Calculated properties

Within DFT-LDA, V₆GaSn (Pm-3) (without spin polarization) is found to have a DOS within ~0.2 eV of E_F of 1.779 states/eV per atom.